Computed values

When Ba2GeO4 in I4/mmm is calculated with PBEsol, the lowest optical phonon frequency at Γ (imaginary shown as negative) is 102.3 cm-1.